First-principles data

PBE+D3(BJ) predicts that SrPbPI (space group Pmm2) has a ΔE_f of -0.67 eV atom⁻¹.

r2SCAN predicts that CrFe3Si4 (space group R3) (remark: doubtful: it includes the strain energy of another functional's geometry) has a ΔE_f of -0.23 eV atom⁻¹.

r2SCAN+rVV10 gives TaNbSe3Te (space group P3m1) (remark: doubtful: it includes the strain energy of another functional's geometry) a ΔE_f of -0.81 eV atom⁻¹.

MACE-MPA-0 (machine-learned potential) gives HgIn2S4 thiospinel a ΔE_f of -0.46 eV atom⁻¹.